{"compound": "Zr2CoCuGe2", "space_group": "I-42d", "method": "r2SCAN", "heat of formation [eV atom⁻¹]": -0.62}
{"compound": "V3Fe5CuGe", "space_group": "R3m", "method": "r2SCAN", "remark": "the magnetic order is undecided", "magnetic moment per atom [μB per atom]": 0.75}
{"compound": "Cu2HgGeSe2S2", "space_group": "Fmm2", "system": "temperature: 300", "method": "Boltzmann equation in PET-MAD, on a structure that the potential relaxed and DFT didn't", "average κL at 300 K (MLIP, BTE) [W/mK]": 1.42, "lattice thermal conductivity along the most conductive direction at 300 K from the Boltzmann transport equation with a machine-learned potential [W/mK]": 1.49, "smallest principal value of the MLIP-based BTE lattice thermal conductivity tensor at 300 K [W/mK]": 1.29, "ratio of largest to smallest principal lattice thermal conductivity at 300 K from the phonon Boltzmann equation with a machine-learnt potential": 1.16, "average isotopically pure lattice thermal conductivity at 300 K (BTE, machine-learning potential) [W/mK]": 1.43, "mean ratio of phonon linewidth to phonon frequency at 300 K from the Boltzmann equation with MLIP force constants [%]": 4.10}
{"compound": "CsPb2I5", "space_group": "Cmmm", "method": "r2SCAN, of the electrons alone, at long wavelengths", "birefringence": 0.293, "refractive index n": 2.412}